Calculated properties

Calculations on PbSnLa6O4 [Cmmm] with r2SCAN yield a mean distance from Pb to its 22 nearest neighbours of 3.899 Å.